Crystal & Case & Method & Remark & log10 of the equilibrium fractional coverage by the intact molecule at 400 °C, ignoring reactions \\
\hline
amorphous SiO$_2$ surface with an OH density of 4.1 nm⁻² & MoO2Cl2 adsorbed on a full inhibitor layer of 1,2,4-triazole (bound by triazole + OH* → C2H2N3* + H2O; 3.4 per nm²), supercell area 1.45 nm², p$_{gas}$ = 10 Pa & transition-state theory on r2SCAN+rVV10 & not checked against measurements; one patch of a glass that a learned potential made; the slab has a lower form; with estimated vibrations & -6.1 \\